compound  system  theory  remark  result
amorphous HfO₂ at 6.7 OH·nm⁻² bearing the O-Ru(EtCp)* species left when Ru(EtCp)(dmpd) reacts with O-H* and loses its dmpd ligand as Hdmpd  H2 adsorbed, 1.19 nm² periodic slab model  HSE06-D3(BJ)//r2SCAN+rVV10  not checked against measurements; one patch of a glass that a learned potential made; the reference surface relaxed to a lower form  molecular adsorption energy (negative if bound) -0.23 eV
bare W(110)  MoF6 adsorbed on a full inhibitor layer of butylphosphonic acid (bound by BuPO3H2 → PC4H10O3* + ½ H2; 5.4 per nm²), less one molecule per cell,, 1.48 nm² cell  transition-state theory on rev-vdW-DF2//r2SCAN+rVV10  not checked against measurements; the reference layer relaxed to a lower form; with estimated vibrations  Arrhenius activation energy of molecular desorption (400 °C) 2.64 eV; log10 of the rate constant of molecular desorption in s⁻¹ (250 °C) -8.9; log10 of the rate constant of molecular desorption in s⁻¹ (400 °C) -3.2; log10 of the rate constant of molecular desorption in s⁻¹ (550 °C) 0.4
bare (0001) face of ruthenium  reaction Cu(hfac)2 → C10HCuF12O4* + H* (by C-H scission; Cu(hfac)2 = bis(hexafluoroacetylacetonato)copper) at a full inhibitor layer of (dimethylamino)trimethylsilane (bound by SiMe3(NMe2) → SiC5H14N* + ½ H2; 1.9 per nm²), supercell area 1.57 nm², p_gas = 10 Pa  transition-state theory on rev-vdW-DF2//r2SCAN+rVV10  not checked against measurements; an unconfirmed saddle; the inhibitors move aside, over an unknown barrier; with estimated vibrations  log10 of the reverse rate constant in s⁻¹ (250 °C) 7.0; log10 of the reaction probability per collision (250 °C) -4.8
non-crystalline SiO₂ with 4.1 surface OH groups per square nanometer  reaction [C7H5O2]* + MoO2Cl2 → Cl* + [C7H5O2]MoO2Cl at a full inhibitor layer of benzoic acid (bound by PhCOOH + OH* → C7H5O2* + H2O; 3.4 per nm²), 1.45 nm² periodic slab model  optB88-vdW//r2SCAN+rVV10  not checked against measurements; a higher saddle may lie on the way; from a constrained structure, not a true saddle; one patch of a glass that a learned potential made; the slab has a lower form  transition-state energy (relative to the separated reactants) 0.96 eV; activation barrier (from the adsorbed state) 1.54 eV